| formula | symmetry | theory | enthalpy of formation [eV atom⁻¹] |
|---|---|---|---|
| TaMo2 | I4/mmm | r2SCAN+rVV10 | -0.2 |
| Tl2PbCr2O8 | R-3m | r2SCAN+rVV10 | -1.7 |
| SrTiN2 | P4/nmm, No. 129 | r²SCAN | -1.6 |
| Y16TiMo15O48 | P-1, No. 2 | r2SCAN+U | -3.0 |
| Mg13Ag3 | P-6m2, No. 187 | r²SCAN | -0.1 |
| Ca2FeN2 | C2/m | r²SCAN | -0.9 |
| TaPt8 | I4/mmm, No. 139 | r²SCAN | -0.4 |
| Fe3Ni3P2 | C2, No. 5 | r²SCAN | -0.4 |